DFT results

| Compound | Case | Functional | Remark | Zn 1s XPS binding energy shift (initial-state approximation) referenced to the mean of all Zn sites in the defect-free film [eV] | Zn 1s BE shift (initial state only, same atom, defective minus pristine) [eV] |
|---|---|---|---|---|---|
| In-Zn-O in the amorphous phase (In:Zn at. ratio 1:2) | Zn atom (bonded to 4 O; 3.92 Å from the defect) at interstitial H (charge +1; as a hydroxyl; nearest metals Zn at 2.4 Å, Zn at 2.5 Å, Zn at 2.6 Å, In at 2.7 Å and Zn at 3.0 Å) | r2SCAN | not checked against measurements; a learned potential made the glass; without the cell's charged background, about 0.2 eV higher per unit of positive charge; with the core hole its sign may differ | 0.16 | 0.08 |
| Ga-Zn-O in the amorphous phase (Ga:Zn at. ratio 1:5) | Zn atom (bonded to 4 O; 2.68 Å from the defect) at interstitial H (charge -1; as a hydroxyl; nearest metals Zn at 2.4 Å, Ga at 2.4 Å, Zn at 2.5 Å, Zn at 2.7 Å and Zn at 2.7 Å) | r2SCAN | not checked against measurements; a learned potential made the glass; metals trap two of the electrons, and in HSE06 such forms are almost never as stable as charge +1; includes a lasting rearrangement of the glass; without the cell's charged background, about 0.2 eV higher per unit of positive charge; with the core hole its sign may differ | 0.30 | 0.03 |
| amorphous In-Ga-Zn oxide (In:Ga:Zn = 3:2:1) | Zn atom (bonded to 5 O; 3.86 Å from the defect) at an O vacancy (charge +2; the missing O was bonded to 1 In and 2 Ga; nearest metals Ga at 1.7 Å, In at 2.4 Å, Ga at 2.9 Å, Ga at 3.0 Å and In at 3.4 Å) | r2SCAN | not checked against measurements; a learned potential made the glass; includes a lasting rearrangement of the glass; without the cell's charged background, about 0.2 eV higher per unit of positive charge; with the core hole its sign may differ | 0.21 | 0.30 |
| In-Zn-O in the amorphous phase (In:Zn at. ratio 1:5) | Zn atom (bonded to 4 O; 3.51 Å from the defect) at interstitial H (charge +1; as a hydroxyl; nearest metals Zn at 2.3 Å, Zn at 2.4 Å, Zn at 2.5 Å, Zn at 2.5 Å and Zn at 2.8 Å) | r2SCAN | not checked against measurements; a learned potential made the glass; without the cell's charged background, about 0.2 eV higher per unit of positive charge; with the core hole its sign may differ | 0.34 | 0.15 |